Computed values

Formula; Space group; Method; Remark; E_mix (ref. Be2Zn4S3Se3 and Be2Zn4Te3Se3, both P1) [meV/atom]
Be2Zn4Te2SSe3; Cm; DFT-PBE; doubtful: it includes the strain energy of another functional's geometry; 43.15